Calculated properties

Compound	Case	Functional	Remark	Mean length of the stretching bonds [Å]
OH-terminated α-cristobalite SiO2(101) with 4.9 single Si-OH groups per nm²	band of the O-H stretch of hydrogen-bonded OH bonded to Si (the higher in wavenumber of 2 such; one mode per cell) at the reacting site after the step Ge-O-H* + Hf(NMe2)4 → Ge-O-Hf(NMe2)3* + HNMe2 (earlier: GeCl4 binds at O-H and loses Cl as HCl, then H2O replaces the grafted group's Cl with OH, releasing HCl (three times)), 1.6 nm² supercell	rev-vdW-DF2	the product may have lower forms	0.991